According to PET-MAD (a learned potential), a Σ17(223) Cu GB (variant 2) with Si_i in both voids 1 and 2 has a segregation energy per defect of -0.0212 eV, a grain boundary energy of 0.875 J m⁻² and a GB expansion eGB of 1.06 Å.